DFT results

RPBE ΔSCF on r2SCAN+rVV10 geometries run on clean (0001) surface of ruthenium, C atom (bonded to 3 H and C; one of 3 alike) of intact adsorbed dicobalt hexacarbonyl tert-butylacetylene, at a coverage of 0.63/nm² (remark: its lab check passed, but had no case like this; partly dissociated, with a bond stretched by over 18%; a charge-transfer final state, so the main line may lie higher) finished: E_B(C 1s) (E_F = 0, calibrated to one experimental line) = 284.01 eV
RPBE ΔSCF on r2SCAN+rVV10 geometries run on bare NiSi(010), in the setting Pnma, whose b is the shortest axis, C atom (bonded to H and 2 C, and to Si of the surface; one of 2 alike) of intact adsorbed CpH, coverage 0.89 per nm² (remark: its lab check passed, but had no case like this; the thin slab distorts; the surface is metastable, as it has a lower form) finished: E_B(C 1s) (E_F = 0, calibrated to one experimental line) = 284.04 eV